* ordered CuIn$_{0.5}$Al$_{0.5}$O$_2$ (space group C2/m, #12), +1% biaxial strain parallel to (010): DFT (PBEsol) longest distance from O to its first shell of neighbours 2.202 Å, strain normal to the (010) plane -0.828 %